First-principles data

[rev-vdW-DF2] N₂O on Rh(111) in the presence of preadsorbed Cp (1.9 × 10¹⁴ cm⁻²), periodic surface cell of 1.57 square nanometres: d(N_ads–Rh_surf), shortest = 1.99 Å, d(O_ads–Rh_surf), shortest = 2.07 Å, d_N–N of the adsorbed species = 1.21 Å, N-O bond length of the adsorbed species = 1.35 Å